formula; system; functional; remark; result
Al3Ta(110) slab with one Si atom substituted at the Ta site 1.3 Å below its Al-terminated surface; Si moves off-site on relaxation; BEEF-vdW on rescaled rev-vdW-DF2 geometries; the same calculation in rev-vdW-DF2 missed its lab check on pure metals; "E_f(Si_Ta) with respect to solid Si and Ta 2.19 eV; energy of the impurity at this site relative to the same kind of site 4.0 Å deep (negative means more stable here) -0.21 eV"
one As atom filling a monovacancy 2.2 Å beneath the Nb(110) surface; -; rev-vdW-DF2; this method missed its lab check on pure metals; "ΔE for host + AsH3(g) → host with As in place of one Nb + 3/2 H2(g) + Nb(s) -1.39 eV; energy of the impurity at this site relative to the same kind of site 4.6 Å deep (negative means more stable here) 0.54 eV"
substitutional Ti on the Si site 2.3 Å below the Mo/Si-terminated (110) surface of tetragonal MoSi2; -; r2SCAN+rVV10 on rescaled rev-vdW-DF2 geometries; the same calculation in rev-vdW-DF2 missed its lab check on pure metals; "E_f(Ti_Si) with respect to solid Ti and Si 0.63 eV; energy of the impurity at this site relative to the same kind of site 4.5 Å deep (negative means more stable here) -0.23 eV"
one Mo atom filling a monovacancy 1.5 Å beneath the W(100) surface; -; BEEF-vdW on rescaled rev-vdW-DF2 geometries; the same calculation in rev-vdW-DF2 missed its lab check on pure metals; "E_f(Mo_W) with respect to solid Mo and W -0.05 eV; energy of the impurity at this site relative to the same kind of site 4.6 Å deep (negative means more stable here) 0.00 eV"
N_Ti in γ-TiAl(110) (Al termination, site depth 1.3 Å); indexed on the four-atom unit cell, N moves off-site on relaxation; rev-vdW-DF2; this method missed its lab check on pure metals; "ΔE for host + NH3(g) → host with N in place of one Ti + 3/2 H2(g) + Ti(s) 0.50 eV; energy of the impurity at this site relative to the same kind of site 4.2 Å deep (negative means more stable here) 0.15 eV"
substitutional Ti at a top-layer Al site of the Al-terminated Al3Ti(110) surface; -; r2SCAN+rVV10 on rescaled rev-vdW-DF2 geometries; the same calculation in rev-vdW-DF2 missed its lab check on pure metals; "E_f(Ti_Al) with respect to solid Ti and Al 1.22 eV; energy of the impurity at this site relative to the same kind of site 5.4 Å deep (negative means more stable here) 0.38 eV"
Ti_Si in WSi2(112) (tetragonal phase, Si termination, depth 4.4 Å); -; r2SCAN+rVV10 on rescaled rev-vdW-DF2 geometries; the same calculation in rev-vdW-DF2 missed its lab check on pure metals; E_f(Ti_Si) with respect to solid Ti and Si 0.57 eV
Ag in place of one Si atom 1.9 Å below the Si-terminated PtSi(011) surface; axes b < a < c; r2SCAN+rVV10 on rescaled rev-vdW-DF2 geometries; the same calculation in rev-vdW-DF2 missed its lab check on pure metals; "E_f(Ag_Si) with respect to solid Ag and Si 1.69 eV; energy of the impurity at this site relative to the same kind of site 5.1 Å deep (negative means more stable here) 0.49 eV"
Si-terminated Mo3Si(110) surface with one Si atom at 3.2 Å depth replaced by Ni; -; rev-vdW-DF2; this method missed its lab check on pure metals; ΔE_subst with ferromagnetic Ni(s) as source and Si(s) as sink 1.02 eV
W in place of one Mo atom 3.0 Å below the Mo(100) surface; -; RPBE on rescaled rev-vdW-DF2 geometries; the same calculation in rev-vdW-DF2 missed its lab check on pure metals; "E_f(W_Mo) with respect to solid W and Mo 0.00 eV; energy of the impurity at this site relative to the same kind of site 4.6 Å deep (negative means more stable here) -0.02 eV"
single substitutional Ti impurity in the surface plane of Cu(111); -; RPBE on rescaled rev-vdW-DF2 geometries; the same calculation in rev-vdW-DF2 missed its lab check on pure metals; "E_f(Ti_Cu) with respect to solid Ti and Cu 0.51 eV; energy of the impurity at this site relative to the same kind of site 4.1 Å deep (negative means more stable here) 0.34 eV"
Ge in place of one Si atom 0.5 Å below the Si/Ti-terminated C54-TiSi2(131) surface; axes a < b < c; BEEF-vdW on rescaled rev-vdW-DF2 geometries; "the same calculation in rev-vdW-DF2 missed its lab check on pure metals; run without spin, though it may be magnetic"; "E_f(Ge_Si) with respect to solid Ge and Si 0.08 eV; energy of the impurity at this site relative to the same kind of site 4.6 Å deep (negative means more stable here) -0.30 eV"
Mg in place of one Si atom 4.4 Å below the Co/Si-terminated CoSi(100) surface; -; RPBE on rescaled rev-vdW-DF2 geometries; "the same calculation in rev-vdW-DF2 missed its lab check on pure metals; the clean slab may be magnetic"; E_f(Mg_Si) with respect to solid Mg and Si 1.39 eV
Al/Co-terminated (110) face of CoAl with one tantalum atom substituted at a top-layer aluminum site; -; BEEF-vdW on rescaled rev-vdW-DF2 geometries; the same calculation in rev-vdW-DF2 missed its lab check on pure metals; "E_f(Ta_Al) with respect to solid Ta and Al 0.67 eV; energy of the impurity at this site relative to the same kind of site 4.1 Å deep (negative means more stable here) -0.08 eV"
substitutional B at a top-layer Sc site of the Sc-terminated ScSi(010) surface; axes c < a < b, B relaxes off the site; BEEF-vdW on rescaled rev-vdW-DF2 geometries; the same calculation in rev-vdW-DF2 missed its lab check on pure metals; ΔE for host + BH3(g) → host with B in place of one Sc + 3/2 H2(g) + Sc(s) 2.49 eV
Al on Cu's site in amorphous Cu50Ta50; mean over sites; DFT-r2SCAN; "not checked against measurements; a learned potential made the glass; only 2 sites gave a value"; E_f of the substitutional defect relative to bulk Al and bulk Cu -0.66 eV